Simulation summary

GeSi5 (P3m1), neutral Si vacancy (site 4 of 10), 48-atom cell, Si-rich by PET-OMat-S (machine-learned potential) → E_form 3.23 eV